Relaxed structures from a DFT study of a Ga vacancy near the interface of SiO2 on the polar faces of GaN

They can include metastable forms and reference structures, such as a clean host or a free molecule. Learned potentials proposed many of the starting structures, and made any amorphous part.

A periodic cell (Ga78H6N75O73Si33, net moment 1 μB), relaxed in r2SCAN:
265
Lattice="11.4786 0 0 -0.4415 11.4701 0 0.483 -0.349 25.1699" pbc="T T T"
N 2.287 8.863 0.405
N 8.448 7.223 0.481
N 5.405 8.036 0.639
N 4.592 11.127 0.551
N 9.374 4.197 0.655
N 6.246 4.9 0.707
N 3.223 5.75 0.668
N 0.11 6.489 0.677
N 1.872 0.466 0.83
N 1.008 3.483 0.808
N 10.698 9.575 0.791
N 7.715 10.373 0.793
N 10.311 1.203 0.865
N 7.193 1.941 0.853
N 4.107 2.742 0.929
Ga 8.012 5.447 1.237
Ga 1.875 7.07 1.226
Ga 10.248 7.748 1.22
Ga 4.067 9.367 1.18
Ga 6.752 0.13 1.344
Ga 3.715 0.898 1.299
Ga 11.116 4.749 1.327
Ga 4.996 6.225 1.331
Ga 7.191 8.571 1.293
Ga 1.014 10.098 1.302
Ga 8.972 2.447 1.397
Ga 2.761 4.014 1.398
Ga 0.557 1.722 1.469
Ga 5.88 3.203 1.49
Ga 9.446 10.904 1.455
N 8.065 5.51 3.22
N 1.901 7.059 3.199
N 10.253 7.791 3.204
N 7.193 8.553 3.239
N 4.094 9.331 3.175
N 6.756 0.137 3.303
N 3.684 0.906 3.28
N 8.955 2.455 3.344
N 2.772 3.995 3.328
N 11.147 4.736 3.28
N 4.993 6.273 3.269
N 1.023 10.081 3.251
N 0.585 1.696 3.381
N 5.878 3.207 3.399
N 9.416 10.862 3.374
Ga 1.919 0.395 3.92
Ga 9.378 4.252 3.934
Ga 6.322 5.013 3.945
Ga 3.221 5.79 3.907
Ga 0.126 6.537 3.86
Ga 8.511 7.277 3.9
Ga 5.419 8.065 3.888
Ga 2.353 8.823 3.891
Ga 10.74 9.557 3.909
Ga 7.637 10.33 3.938
Ga 4.546 11.094 3.915
Ga 10.29 1.188 3.982
Ga 7.2 1.915 3.976
Ga 4.093 2.692 3.956
Ga 1.005 3.491 3.96
N 3.242 5.785 5.846
N 0.143 6.537 5.822
N 2.362 8.829 5.846
N 1.91 0.399 5.865
N 10.298 1.18 5.918
N 7.199 1.926 5.914
N 4.103 2.704 5.902
N 1.012 3.478 5.886
N 9.383 4.252 5.886
N 6.324 5.015 5.89
N 8.522 7.29 5.862
N 5.445 8.059 5.856
N 10.753 9.579 5.856
N 7.644 10.331 5.892
N 4.556 11.098 5.873
Ga 6.761 0.139 6.522
Ga 3.666 0.904 6.507
Ga 0.603 1.683 6.521
Ga 8.966 2.454 6.526
Ga 5.882 3.228 6.519
Ga 2.777 4.011 6.495
Ga 11.165 4.755 6.488
Ga 4.997 6.282 6.537
Ga 1.913 7.044 6.48
Ga 10.294 7.805 6.486
Ga 7.204 8.551 6.547
Ga 4.124 9.316 6.53
Ga 1.034 10.094 6.511
Ga 9.423 10.849 6.503
Ga 8.073 5.527 6.557
N 2.769 4.024 8.419
N 11.166 4.743 8.422
N 1.935 7.04 8.415
N 10.316 7.826 8.429
N 6.772 0.143 8.479
N 3.668 0.91 8.456
N 0.623 1.678 8.464
N 8.968 2.446 8.462
N 5.89 3.234 8.472
N 8.068 5.528 8.531
N 5.014 6.267 8.488
N 7.226 8.555 8.525
N 4.139 9.313 8.487
N 1.043 10.107 8.47
N 9.434 10.856 8.451
Ga 4.079 2.738 8.995
Ga 0.177 6.523 9.018
Ga 10.327 1.181 9.076
Ga 7.201 1.942 9.097
Ga 1.025 3.48 9.094
Ga 9.415 4.231 9.081
Ga 2.345 8.803 9.095
Ga 10.766 9.615 9.101
Ga 7.68 10.349 9.087
Ga 4.556 11.116 9.064
Ga 1.916 0.406 9.166
Ga 6.296 5.003 9.192
Ga 3.242 5.777 9.151
Ga 8.559 7.301 9.192
Ga 5.472 8.017 9.224
N 4.023 2.75 10.886
N 0.12 6.572 10.933
N 10.356 1.176 10.985
N 0.994 3.504 11.02
N 9.418 4.181 11.01
N 2.333 8.806 11.039
O 7.764 10.576 10.964
N 7.173 1.937 11.057
N 3.211 5.768 11.07
N 5.403 7.993 11.133
N 10.727 9.567 11.107
N 4.559 11.119 11.062
N 1.943 0.377 11.184
N 6.252 4.963 11.241
Ga 10.086 7.729 11.186
Ga 4.136 9.279 11.407
Ga 6.78 0.138 11.639
Ga 3.722 1.008 11.569
Ga 9.003 2.379 11.621
Ga 5.745 3.101 11.637
Ga 11.183 4.8 11.611
Ga 2.738 4.011 11.73
Ga 9.498 10.918 11.723
Ga 0.593 1.74 11.818
Ga 8.046 5.224 11.788
Ga 1.856 7.017 11.769
Ga 1.054 10.022 11.818
Ga 4.906 6.333 11.914
O 4.966 2.066 13.146
H 2.784 3.878 13.256
H 1.764 6.937 13.285
N 8.341 8.454 13.263
O 8.963 2.219 13.423
O 11.177 5.267 13.364
O 6.308 11.178 13.385
O 8.508 5.497 13.469
O 9.548 11.201 13.519
O 1.332 9.663 13.594
N 7.347 8.444 13.717
O 4.787 6.332 13.773
Si 9.901 5.383 14.302
Si 9.549 1.04 14.351
Si 4.987 2.471 14.705
Si 6.922 -0.016 14.912
O 6.182 3.55 14.875
O 3.163 8.072 14.929
Si 2.212 9.389 14.889
O 3.258 10.673 14.997
Si 3.941 6.644 15.107
O 9.931 4.138 15.331
O 9.861 6.703 15.286
O 8.308 0.586 15.357
O 10.697 1.606 15.35
O 3.576 2.844 15.366
O 2.852 5.433 15.358
O 5.532 1.034 15.48
O 0.982 3.48 15.771
O 5.806 10.291 15.831
Si 10.91 3.067 16.025
Si 2.512 3.97 15.953
O 7.525 5.699 15.987
Si 4.37 11.016 16.079
Si 6.873 4.219 16.196
O 1.389 9.415 16.265
Si 8.703 6.774 16.408
O 4.829 6.759 16.518
O 8.252 8.333 16.607
O 7.873 3.126 16.82
O 10.412 9.866 16.907
O 5.646 4.398 17.241
O 2.725 3.998 17.537
Si 8.952 9.495 17.506
Si 0.415 9.567 17.516
O 10.381 3.022 17.586
O 3.872 10.999 17.57
O 7.965 10.758 17.719
Si 5.314 5.883 17.822
O 9.221 6.311 17.871
Si 8.835 3.013 18.13
O 0.451 8.181 18.369
O 0.897 10.8 18.478
O 6.677 6.321 18.642
O 8.514 1.638 18.907
Si 2.771 4.834 18.902
O 4.114 5.754 18.9
Si 7.922 0.145 19.023
O 9.296 9.029 19.021
Si 4.75 -0.132 19.118
O 6.323 0.159 19.086
O 8.416 4.232 19.133
O 1.484 5.8 19.063
Si 8.203 5.846 19.054
O 3.988 1.25 19.424
Si 0.982 7.246 19.582
Si 1.109 -0.17 20.018
O 2.8 3.684 20.023
O 3.908 10.054 20.02
O 1.578 1.36 20.299
O 2.261 7.974 20.251
Si 9.381 9.986 20.34
O 10.584 11.07 20.346
Si 3.019 2.135 20.386
O 8.633 6.528 20.448
O 8.033 10.877 20.363
O 11.262 6.986 20.658
Si 2.773 9.34 20.949
O 1.531 10.375 21.021
Si 9.803 7.267 21.294
O 9.57 8.865 21.466
O 3.809 2.231 21.786
O 5.352 0.085 22.258
O 3.206 8.959 22.466
Si 4.796 1.483 22.81
O 9.667 6.708 22.829
O 5.729 8.969 23.336
O 4.934 4.506 23.442
O 11.073 4.564 23.492
O 2.332 5.049 23.511
O 1.104 7.638 23.474
O 6.009 2.25 23.568
O 9.778 2.222 23.571
O 8.358 4.396 23.58
O 6.974 6.574 23.617
O 7.782 -0.243 23.741
O 1.134 1.196 23.692
Ga 5.594 10.711 23.711
O 4.269 6.93 23.757
O 8.331 8.645 23.773
Si 2.254 8.7 23.778
O 9.909 10.665 23.768
Ga 6.6 4.019 23.936
Ga 0.757 5.884 23.891
Si 8.525 7.061 23.919
O 1.578 10.189 23.858
O 3.721 0.943 23.965
Si 9.788 3.762 24.002
Si 3.78 5.397 24.042
Si 5.732 7.576 24.039
Ga 10.863 0.899 24.067
Si 2.292 0.259 24.248
Si 8.444 10.18 24.194
H 11.135 9.349 24.944
H 7.648 1.562 24.997
H 1.499 3.079 24.954
H 4.691 2.427 25.086

A periodic cell (Ga78H6N75O73Si33, charge +3), relaxed in HSE06:
265
Lattice="11.4786 0 0 -0.4415 11.4701 0 0.483 -0.349 25.1699" pbc="T T T"
N 2.295 8.84 0.427
N 8.451 7.196 0.499
N 4.593 11.107 0.573
N 9.381 4.174 0.688
N 6.248 4.875 0.733
N 3.227 5.726 0.684
N 0.118 6.466 0.702
N 5.409 8.014 0.659
N 1.012 3.455 0.834
N 10.703 9.547 0.816
N 7.717 10.349 0.833
N 1.876 0.441 0.854
N 10.316 1.181 0.89
N 7.198 1.919 0.878
N 4.11 2.715 0.954
Ga 8.014 5.422 1.231
Ga 1.884 7.05 1.223
Ga 10.251 7.719 1.217
Ga 4.07 9.347 1.174
Ga 6.751 0.108 1.341
Ga 3.716 0.872 1.301
Ga 11.125 4.724 1.328
Ga 4.997 6.202 1.324
Ga 7.195 8.544 1.289
Ga 1.021 10.073 1.297
Ga 8.977 2.419 1.402
Ga 2.766 3.99 1.399
Ga 0.561 1.694 1.479
Ga 5.881 3.175 1.493
Ga 9.454 10.883 1.455
N 8.068 5.48 3.244
N 1.907 7.034 3.216
N 10.256 7.76 3.23
N 4.094 9.307 3.188
N 6.758 0.111 3.318
N 3.682 0.877 3.305
N 2.774 3.966 3.344
N 11.155 4.706 3.301
N 4.991 6.245 3.275
N 7.197 8.523 3.26
N 1.028 10.055 3.265
N 0.588 1.664 3.409
N 8.96 2.417 3.368
N 5.878 3.174 3.415
N 9.425 10.835 3.39
Ga 0.137 6.506 3.84
Ga 1.92 0.363 3.92
Ga 4.092 2.663 3.947
Ga 9.385 4.214 3.91
Ga 6.313 4.981 3.918
Ga 3.223 5.76 3.892
Ga 8.512 7.246 3.886
Ga 5.412 8.036 3.858
Ga 2.356 8.8 3.883
Ga 10.748 9.534 3.889
Ga 7.644 10.311 3.912
Ga 4.551 11.067 3.902
Ga 10.295 1.153 3.986
Ga 7.201 1.886 3.969
Ga 1.012 3.458 3.956
N 0.156 6.499 5.837
N 5.427 8.025 5.847
N 1.91 0.363 5.9
N 7.2 1.897 5.927
N 4.098 2.672 5.917
N 1.016 3.441 5.909
N 9.39 4.2 5.886
N 6.307 4.974 5.884
N 3.245 5.749 5.852
N 8.519 7.254 5.913
N 2.361 8.807 5.862
N 10.761 9.55 5.858
N 7.657 10.315 5.892
N 4.566 11.07 5.881
N 10.306 1.132 5.957
Ga 10.328 7.783 6.421
Ga 6.768 0.111 6.505
Ga 3.677 0.871 6.483
Ga 0.608 1.651 6.515
Ga 8.966 2.408 6.509
Ga 5.875 3.188 6.498
Ga 2.782 3.981 6.48
Ga 11.164 4.716 6.455
Ga 8.057 5.442 6.471
Ga 4.995 6.249 6.51
Ga 1.934 7.017 6.456
Ga 7.165 8.556 6.46
Ga 4.125 9.294 6.506
Ga 1.028 10.058 6.511
Ga 9.436 10.794 6.507
N 2.767 4.002 8.437
N 11.148 4.708 8.415
N 1.953 7.024 8.412
N 10.307 7.789 8.429
N 6.792 0.106 8.485
N 3.684 0.872 8.458
N 0.626 1.652 8.522
N 8.97 2.397 8.477
N 5.883 3.195 8.472
N 8.051 5.461 8.516
N 5.014 6.228 8.484
N 7.197 8.55 8.486
N 4.159 9.292 8.482
N 1.016 10.057 8.514
N 9.464 10.764 8.496
Ga 8.531 7.264 8.666
Ga 0.172 6.501 8.931
Ga 10.306 1.103 9.023
Ga 4.076 2.702 8.982
Ga 1.022 3.488 9.046
Ga 1.95 0.353 9.097
Ga 7.19 1.905 9.076
Ga 9.403 4.185 9.054
Ga 3.252 5.751 9.128
Ga 2.377 8.798 9.053
Ga 7.69 10.319 9.09
Ga 4.58 11.089 9.051
Ga 6.275 4.956 9.176
Ga 5.465 7.976 9.194
Ga 10.767 9.504 9.212
N 0.239 6.486 10.795
N 3.996 2.727 10.881
N 10.363 1.073 10.977
N 7.174 1.908 11.047
N 9.392 4.15 11.018
N 2.403 8.853 11.022
O 7.806 10.546 10.98
N 0.953 3.504 11.07
N 3.25 5.737 11.118
N 5.431 7.951 11.103
N 4.588 11.111 11.069
N 1.98 0.406 11.213
N 6.213 4.896 11.23
N 10.817 9.448 11.287
Ga 0.603 1.69 11.357
Ga 4.219 9.274 11.395
Ga 11.117 4.839 11.517
Ga 1.97 7.045 11.537
Ga 3.782 0.999 11.608
Ga 9.006 2.296 11.582
Ga 5.717 3.044 11.629
Ga 6.813 0.108 11.653
Ga 2.75 3.976 11.752
Ga 9.517 10.807 11.799
Ga 7.939 4.946 11.9
Ga 4.968 6.321 11.943
Ga 1.157 10.08 11.859
Ga 11.03 7.681 12.103
H 1.113 7.532 12.948
O 10.671 6.013 13.047
N 8.287 8.278 13.036
O 4.938 2.051 13.152
H 2.7 3.796 13.277
O 9.003 2.224 13.371
O 6.358 11.183 13.398
O 9.608 11.234 13.549
O 8.242 5.385 13.561
N 7.371 8.449 13.597
O 1.371 9.81 13.636
O 4.799 6.387 13.772
Si 9.67 5.588 14.283
Si 9.561 1.075 14.355
Si 4.991 2.464 14.725
O 3.042 8.019 14.802
Si 6.948 0.008 14.927
O 6.14 3.589 14.861
Si 2.225 9.421 14.932
O 10.207 4.28 15.001
Si 3.919 6.663 15.1
O 3.34 10.624 15.056
O 8.323 0.651 15.344
O 10.715 1.709 15.288
O 2.872 5.411 15.277
O 9.649 6.85 15.279
O 3.591 2.832 15.392
O 5.563 1.036 15.474
O 1.049 3.48 15.712
Si 10.96 3.179 15.929
O 5.869 10.313 15.853
Si 2.554 3.985 15.97
O 7.415 5.812 15.99
Si 4.432 11.012 16.14
Si 6.803 4.309 16.181
O 1.39 9.431 16.282
O 4.753 6.817 16.52
Si 8.542 6.911 16.466
O 7.896 3.278 16.733
O 8.147 8.467 16.665
O 10.408 9.86 16.884
O 5.585 4.463 17.225
O 10.357 3.24 17.441
O 2.703 4.09 17.541
Si 0.399 9.571 17.537
Si 8.949 9.591 17.539
O 3.943 11.022 17.62
O 8.009 10.883 17.725
Si 5.261 5.944 17.837
O 9.145 6.41 17.865
Si 8.836 3.143 18.062
O 0.443 8.169 18.346
O 0.863 10.801 18.499
O 6.63 6.382 18.631
O 8.557 1.757 18.818
Si 2.751 4.876 18.944
O 4.078 5.818 18.916
Si 7.969 0.269 19.029
O 9.311 9.137 19.044
O 6.372 0.252 19.117
O 8.393 4.316 19.093
O 1.457 5.817 19.138
Si 8.154 5.923 19.067
Si 4.812 -0.103 19.179
O 4.014 1.256 19.469
Si 0.963 7.285 19.604
Si 1.142 -0.137 20.04
O 2.84 3.7 20.021
O 3.989 10.055 20.046
O 2.243 8.038 20.234
O 1.587 1.404 20.274
Si 3.035 2.152 20.406
O 8.595 6.594 20.449
Si 9.393 10.067 20.381
O 8.096 11.03 20.369
O 10.64 11.086 20.439
O 11.225 7.075 20.664
Si 2.815 9.367 20.953
O 1.626 10.457 21.024
Si 9.765 7.328 21.304
O 9.491 8.916 21.489
O 3.795 2.24 21.821
O 5.359 0.104 22.28
O 3.211 8.945 22.468
Si 4.785 1.489 22.837
O 9.647 6.725 22.821
O 4.953 4.528 23.445
O 5.717 8.958 23.366
O 11.065 4.566 23.528
O 2.34 5.021 23.536
O 1.123 7.614 23.504
O 9.776 2.212 23.61
O 5.986 2.255 23.612
O 8.367 4.407 23.631
O 6.962 6.556 23.636
O 1.133 1.169 23.731
Ga 5.596 10.703 23.709
O 7.782 -0.261 23.795
O 4.254 6.931 23.792
O 8.304 8.619 23.828
Si 2.273 8.676 23.782
O 9.904 10.638 23.825
Ga 6.604 4.014 23.942
Ga 0.773 5.864 23.899
Si 8.514 7.033 23.928
O 1.595 10.161 23.888
O 3.721 0.925 23.991
Si 9.793 3.751 24.027
Si 3.786 5.387 24.049
Ga 10.86 0.878 24.076
Si 5.728 7.562 24.052
Si 8.438 10.154 24.23
Si 2.297 0.234 24.266
H 7.654 1.541 25.023
H 1.503 3.042 24.982
H 11.139 9.322 24.97
H 4.704 2.393 25.112

A periodic cell (Ga78H6N75O73Si33, charge +2, net moment 1 μB), relaxed in HSE06:
265
Lattice="11.4786 0 0 -0.4415 11.4701 0 0.483 -0.349 25.1699" pbc="T T T"
N 2.3 8.844 0.425
N 8.456 7.201 0.497
N 4.598 11.111 0.576
N 9.386 4.177 0.681
N 6.253 4.878 0.728
N 3.233 5.728 0.683
N 0.123 6.469 0.698
N 5.413 8.017 0.657
N 1.016 3.458 0.832
N 10.707 9.553 0.813
N 7.721 10.354 0.831
N 1.88 0.443 0.853
N 10.319 1.184 0.89
N 7.202 1.922 0.88
N 4.116 2.716 0.953
Ga 8.019 5.426 1.235
Ga 1.888 7.052 1.227
Ga 10.257 7.724 1.222
Ga 4.076 9.349 1.182
Ga 3.72 0.875 1.31
Ga 11.129 4.728 1.333
Ga 5.005 6.205 1.331
Ga 7.199 8.548 1.294
Ga 1.024 10.075 1.302
Ga 6.756 0.111 1.354
Ga 8.982 2.425 1.408
Ga 2.77 3.992 1.4
Ga 0.565 1.697 1.482
Ga 5.886 3.18 1.498
Ga 9.457 10.885 1.465
N 8.073 5.483 3.234
N 1.911 7.035 3.212
N 10.261 7.764 3.221
N 4.102 9.307 3.188
N 6.763 0.112 3.323
N 3.686 0.878 3.305
N 2.778 3.967 3.341
N 11.157 4.709 3.299
N 5 6.248 3.277
N 7.201 8.527 3.254
N 1.03 10.057 3.265
N 0.591 1.666 3.406
N 8.964 2.424 3.368
N 5.883 3.178 3.416
N 9.426 10.837 3.395
Ga 0.137 6.511 3.849
Ga 1.923 0.365 3.927
Ga 9.386 4.223 3.924
Ga 6.325 4.986 3.931
Ga 3.231 5.762 3.894
Ga 8.517 7.249 3.891
Ga 5.424 8.04 3.876
Ga 2.362 8.802 3.885
Ga 10.75 9.532 3.902
Ga 7.646 10.305 3.929
Ga 4.554 11.067 3.913
Ga 10.298 1.158 3.991
Ga 7.206 1.888 3.976
Ga 4.097 2.665 3.952
Ga 1.014 3.462 3.96
N 3.253 5.749 5.843
N 0.154 6.505 5.834
N 1.911 0.365 5.899
N 7.204 1.896 5.927
N 4.104 2.672 5.914
N 1.019 3.443 5.905
N 9.39 4.214 5.892
N 6.325 4.981 5.888
N 8.526 7.257 5.877
N 5.446 8.031 5.857
N 2.369 8.808 5.852
N 10.762 9.547 5.865
N 7.656 10.305 5.901
N 4.565 11.068 5.885
N 10.307 1.143 5.953
Ga 1.937 7.019 6.449
Ga 10.306 7.776 6.45
Ga 6.769 0.108 6.511
Ga 3.678 0.872 6.492
Ga 0.61 1.654 6.524
Ga 8.967 2.421 6.514
Ga 5.882 3.196 6.502
Ga 2.786 3.983 6.482
Ga 11.167 4.721 6.463
Ga 8.07 5.479 6.514
Ga 5.005 6.252 6.514
Ga 7.198 8.531 6.509
Ga 4.13 9.289 6.521
Ga 1.036 10.054 6.513
Ga 9.433 10.803 6.504
N 2.77 3.997 8.427
N 11.159 4.712 8.417
N 1.969 7.018 8.386
N 10.318 7.787 8.43
N 6.784 0.106 8.484
N 3.678 0.87 8.462
N 0.626 1.652 8.525
N 8.967 2.41 8.473
N 5.882 3.199 8.467
N 8.064 5.476 8.525
N 5.026 6.235 8.472
N 7.23 8.529 8.518
N 4.151 9.284 8.492
N 1.03 10.053 8.504
N 9.451 10.79 8.478
Ga 0.206 6.505 8.93
Ga 10.297 1.121 9.029
Ga 4.078 2.702 8.984
Ga 8.569 7.259 8.977
Ga 1.945 0.344 9.109
Ga 7.188 1.908 9.076
Ga 1.029 3.49 9.057
Ga 9.411 4.196 9.065
Ga 3.262 5.753 9.127
Ga 2.366 8.767 9.088
Ga 7.684 10.316 9.088
Ga 4.572 11.081 9.057
Ga 6.282 4.963 9.174
Ga 5.475 7.977 9.205
Ga 10.762 9.534 9.161
N 0.265 6.51 10.801
N 4 2.709 10.88
N 10.34 1.11 10.979
N 7.163 1.911 11.037
N 9.408 4.166 11.025
N 2.364 8.793 11.045
O 7.781 10.56 10.972
N 0.961 3.502 11.08
N 3.262 5.72 11.057
N 5.42 7.958 11.11
N 4.565 11.095 11.069
N 1.948 0.365 11.227
N 6.224 4.908 11.213
N 10.748 9.475 11.205
Ga 0.596 1.685 11.364
Ga 4.173 9.252 11.399
Ga 11.14 4.858 11.534
Ga 6.787 0.117 11.642
Ga 3.755 0.981 11.59
Ga 8.98 2.34 11.594
Ga 5.726 3.062 11.626
Ga 10.441 7.6 11.62
Ga 2.77 3.991 11.736
Ga 1.957 6.978 11.725
Ga 7.976 5.11 11.825
Ga 9.488 10.839 11.771
Ga 4.943 6.312 11.919
Ga 1.095 9.989 11.86
O 10.624 6.11 12.984
O 4.947 2.065 13.149
H 1.703 6.876 13.235
N 8.214 8.462 13.223
H 2.733 3.82 13.264
O 8.936 2.212 13.381
O 6.345 11.199 13.389
O 8.223 5.42 13.54
O 9.618 11.252 13.527
O 1.353 9.677 13.625
N 7.236 8.45 13.697
O 4.788 6.382 13.762
Si 9.666 5.639 14.23
Si 9.541 1.074 14.342
Si 4.987 2.474 14.715
Si 6.933 0.007 14.918
O 6.132 3.599 14.866
O 10.232 4.316 14.923
O 3.132 8.066 14.925
Si 2.217 9.402 14.937
O 3.276 10.67 15.045
Si 3.95 6.665 15.111
O 8.325 0.61 15.347
O 10.697 1.735 15.258
O 2.894 5.425 15.32
O 9.648 6.855 15.286
O 3.589 2.835 15.394
O 5.555 1.044 15.469
O 1.05 3.495 15.682
O 5.829 10.309 15.826
Si 10.954 3.213 15.872
Si 2.554 3.989 15.967
O 7.424 5.792 16.009
Si 4.399 11.026 16.112
Si 6.808 4.293 16.184
O 1.368 9.44 16.283
O 4.811 6.784 16.525
Si 8.547 6.897 16.468
O 7.903 3.25 16.714
O 8.131 8.448 16.679
O 10.387 9.862 16.893
O 5.611 4.428 17.258
O 10.362 3.273 17.394
O 2.679 4.062 17.547
Si 0.383 9.575 17.534
Si 8.929 9.579 17.541
O 3.942 11.033 17.607
O 7.978 10.863 17.726
Si 5.281 5.916 17.846
O 9.154 6.408 17.873
Si 8.854 3.135 18.034
O 0.432 8.177 18.353
O 0.847 10.806 18.498
O 6.639 6.358 18.66
O 8.592 1.744 18.794
Si 2.745 4.867 18.936
O 4.08 5.797 18.909
Si 7.966 0.272 19.02
O 9.296 9.133 19.048
O 6.368 0.282 19.118
O 8.411 4.298 19.079
O 1.46 5.822 19.134
Si 8.169 5.905 19.069
Si 4.809 -0.09 19.161
O 4 1.263 19.456
Si 0.967 7.29 19.601
Si 1.134 -0.139 20.04
O 2.825 3.701 20.029
O 3.989 10.07 20.036
O 2.254 8.042 20.221
O 1.579 1.401 20.28
Si 3.027 2.153 20.404
Si 9.383 10.065 20.381
O 8.09 11.035 20.365
O 10.634 11.081 20.445
O 8.616 6.569 20.456
O 11.238 7.083 20.673
Si 2.82 9.372 20.944
O 1.623 10.453 21.018
Si 9.773 7.325 21.307
O 9.483 8.911 21.487
O 3.798 2.235 21.814
O 5.359 0.1 22.287
O 3.216 8.946 22.458
Si 4.788 1.489 22.835
O 9.655 6.731 22.827
O 4.958 4.531 23.442
O 5.72 8.963 23.368
O 11.069 4.571 23.52
O 2.347 5.025 23.534
O 1.133 7.616 23.499
O 9.787 2.216 23.602
O 5.99 2.258 23.602
O 8.37 4.403 23.622
O 6.969 6.562 23.634
O 1.136 1.168 23.729
Ga 5.599 10.707 23.722
O 7.786 -0.257 23.791
O 4.26 6.934 23.789
O 8.308 8.627 23.825
Si 2.283 8.678 23.78
O 9.906 10.643 23.818
Ga 6.608 4.017 23.945
Ga 0.778 5.867 23.902
Si 8.52 7.042 23.932
O 1.608 10.165 23.881
O 3.722 0.935 23.991
Si 9.798 3.755 24.024
Ga 10.863 0.881 24.081
Si 3.791 5.391 24.052
Si 5.733 7.566 24.054
Si 8.442 10.161 24.232
Si 2.302 0.237 24.267
H 7.659 1.541 25.025
H 1.506 3.047 24.98
H 11.141 9.33 24.968
H 4.709 2.392 25.111
